Computed values

crystal & space group & theory & energy of mixing ΔE$_{mix}$ (reference states: RbLiZnTe$_2$ and RbLiZnS$_2$, both in space group I$\bar{4}$m2) [meV atom⁻¹] \\
\hline
orthorhombic RbLiZnTeS & C222$_1$, #20 & r²SCAN & 26.06 \\